Computed values

At the r²SCAN+rVV10 level, a surface Rh atom (bonded to 9 Rh, and to Cl of the adsorbate; 0.1 Å above the adsorbate-free surface's top heavy atom) beside intact adsorbed ZrCl4 on pristine Rh(111) (1.01 nm⁻² coverage) shows a shortest Rh–Rh bond length of 2.64 Å, a max. Rh-Rh bond distance of 2.76 Å and a substrate–adsorbate bond distance d(Rh–Cl) of 2.50 Å.